DFT results

| crystal | space group | system | theory | valence band maximum below the vacuum level [eV] |
|---|---|---|---|---|
| SrZr(PO4)2 | P-1 | (011) surface, ending in O over 2 O, from the bulk band edges | HSE06 hybrid DFT | 8.76 |
| AlIn2N3 (110) | Cmc21 | outermost layer N, subsurface In, from the bulk band edges | HSE06 hybrid DFT | 6.04 |
| scheelite-type silver pertechnetate (213) | I41/a | outermost layer O, subsurface O, AgO2 and Tc, from the bulk band edges | r2SCAN meta-GGA | 7.30 |
| ordered Ba0.8Ca0.2S (10-17) | R-3m | outermost layer half a plane of Ca, subsurface S, from the bulk band edges | HSE06 hybrid DFT | 4.77 |
| copper aluminum sulfide (112) | P-4m2 | outermost layer CuAlS2, subsurface CuAlS2, from the bulk band edges | HSE06 hybrid DFT | 6.19 |
| NbBaF7 (010) | P21/m | outermost layer F, subsurface F and BaNbF3, from the bulk band edges | r2SCAN meta-GGA | 9.51 |
| BaGd2O4 | Pnma | (100) surface, ending in half a plane of Ba over O, from the bulk band edges | r2SCAN meta-GGA | 3.31 |
| AgGaGeSe4 | I-4 | (001) surface, ending in half a plane of Ge over 2 Se, from the bulk band edges | r2SCAN+rVV10 | 5.86 |
| manganese(II) selenite (011) | P21/c | outermost layer O, subsurface Mn and SeO2, from the bulk band edges | r2SCAN+U | 5.72 |
| Sn2CdBeP4 (121) | I-4 | outermost layer half a plane of P, subsurface Sn, from the bulk band edges | r2SCAN meta-GGA | 5.28 |
| beta-barium tetraborate (101) | - | outermost layer B2O3, subsurface BaO2, from the bulk band edges | r2SCAN meta-GGA | 6.35 |
| Ca3MgO4 | Pmmm | (010) surface, ending in CaMgO2 over Ca2O2, from the bulk band edges | HSE06 hybrid DFT | 5.61 |